InGaZnO4 in the amorphous phase, Ga atom (with a share of the trapped electrons; neighbours O at 1.86, 1.89 and 1.91 Å; nearest metal Ga at 2.71 Å; 1.53 Å from the defect) at an O vacancy (charge 0; the missing O was bonded to 1 In, 2 Ga and 1 Zn; nearest metals Ga at 1.5 Å, Ga at 1.7 Å, Zn at 2.2 Å, In at 2.4 Å and Ga at 3.5 Å); r²SCAN (remark: such values missed their lab check; a learned potential made the glass); gallium-71 quadrupolar coupling C_Q -7.6 MHz; asymmetry ηQ of the quadrupole coupling tensor 0.77
gaseous SnH3(iPr), name: trihydrido(isopropyl)tin; ωB97M-V without VV10//ωB97X-D3(BJ) (remark: not checked against measurements); mean static electronic polarizability ⟨α⟩ 12.1 Å^3
SiH(NMe2)3 adsorbed on fluorinated α-Al2O3(0001), with 15.3 bridging F per nm², coverage 0.73 per nm², intact; r²SCAN+rVV10; surface preparation energy (distortion to the adsorption geometry) 0.00 eV; E_def(adsorbate) 0.01 eV; interaction energy (E_int) of the distorted fragments, adsorbate and surface -0.50 eV; nonlocal correlation contribution to the adsorption energy (dispersion) -0.42 eV
gas-phase dissociation CF3C≡CF → C3F3 + F, parent molecule: tetrafluoropropyne; PBE0-D3(BJ)//ωB97X-D3(BJ) (remark: not checked against measurements); 0 K bond dissociation energy 4.69 eV
single HfS2 sheet placed on a single polar sheet of CuInP2S6, HfS2(√3×√3)/polar layer(1×1), interlayer twist 30°, polar layer strained to commensurability, its Cu side at the interface, its dipole toward the interface; rev-vdW-DF2 (remark: not checked against measurements); VBM relative to the vacuum level above -6.152 eV; conduction-band minimum (CBM) measured from the upper-surface vacuum level -5.350 eV
net deposition reaction Co(CO)4 (g) + 2 SiH3N(CH3)2 (g) -> CoSi2 (s) + 2 CH3NCH2 (g) + 4 CO (g) + 4 H2 (g); r²SCAN+rVV10//rev-vdW-DF2 (remark: this method missed its lab check, putting depositions too far uphill); ΔEel for the reaction 4.10 eV; reaction free energy ΔG(T = 200 °C, pi = 1 bar for each gas) -0.69 eV; reaction free energy ΔG(T = 300 °C, pi = 1 bar for each gas) -1.55 eV; reaction free energy ΔG(T = 400 °C, pi = 1 bar for each gas) -2.41 eV
an O vacancy holding one H in amorphous In-Zn oxide (In:Zn = 2:1); DD-PBE0 (remark: a learned potential made the glass; not checked against measurements; leaves out sites that trap nothing; some of its traps are shallow in r2SCAN, and may ionise in a larger cell); standard deviation of the ε(+1/-1) transition level across defect sites 0.34 eV; σ[ε(+1/-1)] over sites, any downhill hops included for each charge state 0.32 eV
isolated system of one neutral helium atom and one neutral nickel atom, lowest-lying state found, classical elastic scattering, repulsive part of the interaction, vs. relative kinetic energy; scalar-relativistic LDA (remark: not checked against measurements); transport cross-section σtr at E = 100 eV 1.10 Å²; transport cross-section σtr at E = 300 eV 0.545 Å²; transport cross-section σtr at E = 1000 eV 0.222 Å²; transport cross-section σtr at E = 3000 eV 0.0792 Å²
Mo (Im-3m), interstitial B, under 1 bar each of B2H6 and H2, if no compound forms; RPBE on rescaled r²SCAN geometries (remark: the same calculation in r2SCAN missed its lab check on heats of solution); common logarithm of the equilibrium B-to-host atom ratio in solid solution at 100 °C -14.7; common logarithm of the equilibrium B-to-host atom ratio in solid solution at 400 °C -5.7
wurtzite-type Al0.67Sc0.33N with lanthanum substituted on 8.33% of the cation sites, (0001)-oriented film at 0% biaxial strain, single Al28Sc16La4N48 special quasirandom structure, monodomain; GGA-PBEsol (remark: the same calculation in r2SCAN+rVV10 missed its lab check); d33,f along the film normal 13.16 pm/V
pristine Pt(111) surface, etch step HCl(g) → Cl (on 3 Pt) + H (on 1 Pt) (HCl breaking its H-Cl bond), 1.07 nm² supercell; rev-vdW-DF2//r²SCAN+rVV10 (remark: not checked against measurements; its electronic state is in doubt); energy of adsorption before the reaction step (negative if bound) -0.25 eV; ΔE from the separated reactants to the product -0.93 eV
α-cristobalite SiO2(101) with 4.9 single silanols per nm², etch step (*O)3Ti(OH) + HF(g) + H2O(g) → (*O)3TiF + H2O(g) + H2O(g) (HF replacing OH, with H2O as the proton's relay; Ti in place of the reacting Si atom), 1.63 nm² cell; rev-vdW-DF2//r²SCAN+rVV10 (remark: r2SCAN+rVV10 missed its lab check on barriers; a barrierless path may exist; a higher saddle may lie on the way; the saddle covers only a later part of the step); activation barrier with respect to the path's initial configuration 0.08 eV; barrier height relative to the separated reactants -1.49 eV; overall activation energy (maximum energy rise from any state to any later state, desorption included) 1.29 eV
the aqueous conversion of [Hg(C2H3O2)(H2O)3]⁺ (tetrahedral, singlet, ligand bound by 1 carboxyl O) to [Hg(C2H3O2)(H2O)5]⁺ (octahedral, singlet, ligand bound by 1 carboxyl O), balanced by liquid water; ligand, in any protonation state: acetate; ωB97M-V/SMD//B3LYP-D4 with 12 explicit outer waters and a learned potential's vibrations (remark: not checked against measurements; unsure by about 10 kJ/mol; a structure keeps a stray imaginary mode); standard Gibbs free energy change at 25 °C 5.0 kJ/mol
bare W(110), reaction HfCl4 → HfCl3* + Cl* at a full inhibitor layer of trichloro(propyl)silane (bound by Si(nPr)Cl3 → SiC3H7* + 3 Cl*; 1.3 per nm²), 1.48 nm² cell; optB88-vdW//r²SCAN+rVV10 (remark: not checked against measurements; from a constrained structure, not a true saddle; the inhibitors move aside, over an unknown barrier); TS energy relative to separated reactants -1.41 eV; TS energy on the inhibited surface relative to that on the uninhibited surface, each at its best site 1.03 eV
a-TiO2 (4.1 OH/nm²), reaction O-H* + Ru(tmm)(CO)3 → O-Ru(CO)3(tmm·H)* (Ru(tmm)(CO)3 = tricarbonyl(trimethylenemethane)ruthenium) at a full inhibitor layer of acetylacetone (enol) (bound by Hacac + OH* → C5H7O2* + H2O; 2.0 per nm²), surface cell area 1.46 nm²; optB88-vdW//r²SCAN+rVV10 (remark: not checked against measurements; one patch of a glass that a learned potential made); reaction energy before product desorption, relative to the separated reactants -0.53 eV
SiF4 adsorption on AlN(0001) covered by NH2 on 0.75 and NH3 on 0.25 of the top Al atoms, molecular adsorption, coverage 1.00 nm⁻²; rev-vdW-DF2//r²SCAN+rVV10 (remark: not checked against measurements; the slab has an unscreened polarization field); E_slab+ads − E_slab − E_ads,free -0.24 eV
the aqueous oxidation of the Si-H bond of SiH3-H by H2O2, 3 further explicit waters, etchant at 1 mol/L, one-step oxidation; r²SCAN-D4/SMD//B3LYP-D4 (remark: this method missed its lab check); ΔG(separated reactants → reactant complex) at 25 °C 24.4 kJ/mol; transition-state free energy relative to infinitely separated reactants at 25 °C (Si–O and H–O bonds form as Si–H and O–O bonds break) 99.3 kJ/mol; relative Gibbs energy of the post-reaction complex (25 °C, separated reactants as zero) -400.8 kJ/mol
gas-phase dissociative ionization e⁻ + SnHEt2 → SnEt2 + H⁺ + 2 e⁻; CCSD(T)//ωB97X-D3(BJ) (remark: not checked against measurements); reaction threshold energy from thermochemistry at 0 K 15.57 eV
freestanding (011)-oriented ZrO2 thin film 10 cation layers thick, cut from the ferroelectric orthorhombic Pca2_1 phase, polar axis along c, clean surfaces, labeled by the as-cut polarization; r²SCAN+rVV10 (remark: not checked against measurements); E_rel of the parent crystal (reference: bulk monoclinic P21/c) 34.8 meV per cation
ferroelectric LiO3Ta, As_i; DD-RSH-CAM (remark: the guest may have taken a host atom's site); nearest-neighbour As–O distance, charge state +3 1.84 Å
N on O's site in amorphous In-Ga-Zn oxide (In:Ga:Zn = 2:1:1), at an O site originally bonded to Ga at 1.86 Å, Ga at 1.90 Å, In at 2.05 Å, Fermi level at the conduction band minimum, against ½N2 and ½O2; HSE06 (relaxed in HSE06) (remark: a learned potential made the glass; not checked against measurements, and a related check on crystals missed; one site in one model); formation energy of the defect in the +1 charge state 5.52 eV; formation energy of the defect in the 0 charge state 4.37 eV; formation energy of the defect in the -1 charge state 4.06 eV
gas-phase reaction SnCl2(OiPr)2 → SnCl(OiPr)2 + Cl; CCSD(T)//PBE0-D3(BJ); bond dissociation enthalpy at 298 K 361.4 kJ/mol
gaseous Re(OMe), name: methoxorhenium; ωB97X-D3(BJ); interatomic distance d(Re-O) 1.859 Å
reaction cyclo[C(C)CCC(CC)CHCH]* → cyclo[C(C)CCC(C)CHCH]* + C* on Ru(10-15); RPBE//rev-vdW-DF2; activation barrier relative to the adsorbed reactant 1.54 eV
a bilayer of α-In2Se3 (fourfold side down) on α-In2Se3 (fourfold side up) sliding from AcBbA BcCaB to AcBbA CaAbC stacking, at -4% biaxial strain, sites lettered from the bottom, anions in capitals; rev-vdW-DF2 (remark: the same calculation in r2SCAN+rVV10 missed its lab check; a layer's own planes slip at some shifts, so it may keep its form only by symmetry; sensitive to the choice of valence shells); domain wall (DW) width (shear type, Frenkel-Kontorova estimate) 3.88 nm
amorphous Al3O3N, reaction Al-O + H2O → Al-OH + H-O of one molecule with one Al-O bond, at one 1.74 Å bond picked for a low transition state, with the attacked Al bonded to 3 O and 1 N, and the leaving O to 3 Al at angles of 117° and 126° to the bond; r²SCAN+rVV10 (remark: this method missed its lab check on reaction energies; a learned potential made the glass; other bonds change too; the search is unsure in glasses with a metal; the attacked bond doesn't fully break); change in Gibbs free energy on reaction at 1 bar per gaseous species and 25 °C 0.66 eV; change in Gibbs free energy on reaction at 1 bar per gaseous species and 400 °C 1.33 eV; change in Gibbs free energy on reaction at 1 bar per gaseous species and 900 °C 2.17 eV
the gas-phase dissociative ionization e⁻ + ZnEt → Zn + C2H5⁺ + 2 e⁻; PBE0-D3(BJ)//ωB97X-D3(BJ) (remark: not checked against measurements); reaction threshold energy from thermochemistry at 0 K 8.63 eV
antiferrodistortive O3SrTi, Va_Sr–H_i, charge 0, spin 1/2, about C1 symmetry, nucleus: O with 2 Ti at 1.88 to 1.98 Å and 3 Sr at 2.70 to 2.78 Å, 2.76 Å from the atom with the most spin; PBEsol on HSE06 geometries (remark: this charge is never the stable one; some of the distortion may be the host's own; the sign means little, as η is near 1); ¹⁷O CQ -0.83 MHz
Mo in place of one Si atom 1.4 Å below the Si-terminated MnP-type RhSi(011) surface, axes b < a < c; BEEF-vdW on rescaled rev-vdW-DF2 geometries (remark: the same calculation in rev-vdW-DF2 missed its lab check on pure metals; a whole plane shifted sideways, so it may depend on the slab's size); energy to replace one silicon atom with molybdenum using the elemental solids as reservoirs 3.17 eV
hexagonal La2O3, Co_La, energetically preferred configuration in each charge state; DD-r²SCAN (remark: not checked against measurements); (-2/-1) level relative to the valence band maximum 4.85 eV; dε(-1/-2)/dP, referenced to the VBM 41 meV/GPa; ∂(E_CBM − ε(-1/-2))/∂P -38 meV/GPa
isolated system of one neutral yttrium atom and one neutral technetium atom, pair energy minus the sum of the isolated-atom energies, lowest state found; scalar-relativistic PBE0 (remark: not checked against measurements); interaction energy ΔE_int at 0.3 Å 10140.9 eV; interaction energy ΔE_int at 0.35 Å 6848.0 eV; interaction energy ΔE_int at 0.4 Å 4876.4 eV; interaction energy ΔE_int at 0.45 Å 3437.6 eV; interaction energy ΔE_int at 0.5 Å 2460.4 eV; interaction energy ΔE_int at 0.6 Å 1368.9 eV
pristine (010) facet of Pnma NiSi (smallest lattice constant b), F atom (in F5W; bonded to W, and to Si of the surface) of reacted WF6 (split into F5W (on Si) and F (on Si)), at a coverage of 0.89/nm²; r²SCAN on r²SCAN+rVV10 geometries (remark: the thin slab distorts; the surface is metastable, as it has a lower form; other products may be lower); ground-state partial charge on F from Bader analysis -0.84 e; atoms-in-molecules (AIM) charge on F with the core vacancy present and its charge counted -0.10 e; Bader electrons gained by the adsorbate upon core-hole creation (overestimates the charge transfer) 0.53